Simulation summary

r²SCAN+U+rVV10 predicts that TiTaF7 in No. 58 (remark: the magnetic order is undecided) has a magnetization M of 0.11 μB per atom.

r²SCAN+rVV10 predicts that Bi2IrO5 in No. 12 has a magnetization M of 0.00 μB per atom.

r²SCAN predicts that HfSn3 in No. 221 has a magnetization M of 0.00 μB per atom.

r²SCAN+rVV10 predicts that Sn2MoO4 in No. 129 has a magnetization M of 0.00 μB per atom.

r²SCAN gives AgGeF3 in No. 1 a magnetization M of 0.00 μB per atom.

r²SCAN gives V5MnNi2 in No. 115 a magnetization M of 0.00 μB per atom.

r²SCAN+rVV10 gives Mn6P2Te3 in No. 67 a magnetization M of 0.00 μB per atom.

r²SCAN+U gives Cs2NiFeO4 in No. 148 a magnetization M of 0.00 μB per atom.

r²SCAN gives Mg2AlCr3O6(CO3)2 in R3 (remark: the magnetic order is undecided) a magnetization M of 0.15 μB per atom.

r²SCAN+rVV10 predicts that LaWO5 in No. 63 has a magnetization M of 0.00 μB per atom.

r²SCAN+rVV10 gives Cr2InAs3 in No. 164 a magnetization M of 0.00 μB per atom.

r²SCAN+rVV10 gives Pd5As3 in No. 15 a magnetization M of 0.00 μB per atom.

r²SCAN+rVV10 gives Ti2TaS5 in Aem2 a magnetization M of 0.00 μB per atom.

r²SCAN predicts that Sc2CSe in No. 166 has a magnetization M of 0.00 μB per atom.

r²SCAN+U+rVV10 predicts that CrRuSbO7 in No. 1 (remark: the magnetic order is undecided) has a magnetization M of 0.00 μB per atom.

HSEsol predicts that Li2HgS2 in P-4m2 has a magnetization M of 0.00 μB per atom.

r²SCAN gives CuAl2PN4 in No. 7 a magnetization M of 0.00 μB per atom.

r²SCAN+rVV10 predicts that Cd4As2IF in I-42m has a magnetization M of 0.00 μB per atom.

r²SCAN gives Ni3CrTh8Si2O14 in No. 38 (remark: the magnetic order is undecided) a magnetization M of 0.14 μB per atom.

r²SCAN+rVV10 predicts that Ni2MoSe5 in No. 187 (remark: the magnetic order is undecided) has a magnetization M of 0.12 μB per atom.

r²SCAN0 gives Li2BeCl4 in No. 31 a magnetization M of 0.00 μB per atom.

r²SCAN+rVV10 predicts that CuPCl in C2/m has a magnetization M of 0.00 μB per atom.

r²SCAN+rVV10 predicts that ZnSb in No. 194 has a magnetization M of 0.00 μB per atom.

r²SCAN gives AlBO3 in No. 14 a magnetization M of 0.00 μB per atom.